Computed values

HfTiAsP in P-6m2, Sc(Hf) defect, 1-in-8 replacement by SG4 → density of states within about 0.4 eV of the Fermi level 0.366 states/eV per atom
Mg7Sc in Fm-3m, Y(Sc) defect, 1-in-8 replacement by DFT (PBEsol) → density of states within about 0.4 eV of the Fermi level 0.743 states/eV per atom
Rh3Bi2S2 in R-3m by WC → density of states within about 0.4 eV of the Fermi level 0.520 states/eV per atom
Ag2Sn3GeTe6 in P-1 by HSE06 hybrid DFT → density of states within about 0.4 eV of the Fermi level 0.294 states/eV per atom